Calculated properties

fluorinated wurtzite ZnO(10-10) slab, 11.9 F per nm², F atom (bonded to 3 Zn of the surface) of reacted HF (split into F (on Zn) and H (on O)), θ = 0.75 nm⁻²
functional: r2SCAN+rVV10
remark: the surface is metastable, as it has a lower form; other products may be lower
length of the shortest bond from fluorine to surface zinc: 1.98 Å
distance from F to the farthest surface Zn atom bonded to it: 2.10 Å
height above the topmost non-hydrogen atom of the adsorbate-free surface: -1.5 Å